{"formula": "Cmcm Hf3AlN(001) on P-3m1 Cs2PtC2(10-10)", "xc": "r2SCAN+rVV10", "shortest distance across the interface [Å]": 2.50, "interface dipole Δ [eV]": 3.36}
{"formula": "ScPtSb (110) covered by vanadium nitride (100), coincidence cell 2", "xc": "r2SCAN+rVV10", "shortest distance across the interface [Å]": 2.16, "interface dipole Δ [eV]": -0.468}
{"formula": "P63/mmc C(0001) on P63mc GaN(0001)A", "xc": "r2SCAN+rVV10", "shortest distance across the interface [Å]": 1.51}
{"formula": "sodium lutetium sulfide (0001) covered by ruthenium aluminide (100), coincidence cell 4", "xc": "r2SCAN+rVV10", "shortest distance across the interface [Å]": 2.33, "interface dipole Δ [eV]": 3.59}
{"formula": "InGaN2 (100) [wurtzite (11-20)] covered by zirconium silicon sulfide (001)", "xc": "r2SCAN+rVV10", "shortest distance across the interface [Å]": 2.77, "interface dipole Δ [eV]": -0.114}
{"formula": "P21/c NdS2(100) on Fd-3m Ge(100)", "xc": "r2SCAN+rVV10", "shortest distance across the interface [Å]": 2.44, "interface dipole Δ [eV]": -0.0204}
{"formula": "I41md NbP(001) on Pnma GeSe(100)", "xc": "r2SCAN+rVV10", "shortest distance across the interface [Å]": 2.58, "interface dipole Δ [eV]": 0.585}
{"formula": "boron phosphide (111)B covered by Zr3Al3C5 (0001)", "xc": "r2SCAN+rVV10", "shortest distance across the interface [Å]": 2.39, "interface dipole Δ [eV]": -1.49}
{"formula": "P4/mmm NbIr(101) on Fm-3m MgO(100)", "xc": "r2SCAN+rVV10", "shortest distance across the interface [Å]": 2.20, "interface dipole Δ [eV]": 2.08}
{"formula": "Mg2NF (001) covered by titanium nitride (100)", "xc": "r2SCAN+rVV10", "shortest distance across the interface [Å]": 2.09, "interface dipole Δ [eV]": 1.24}
{"formula": "rubidium sulfide (111) covered by TiGa3 (101), coincidence cell 2", "xc": "r2SCAN+rVV10", "shortest distance across the interface [Å]": 2.31, "interface dipole Δ [eV]": 3.23}
{"formula": "cubic carbon (100) covered by calcium sulfide (100)", "xc": "r2SCAN+rVV10", "shortest distance across the interface [Å]": 1.83}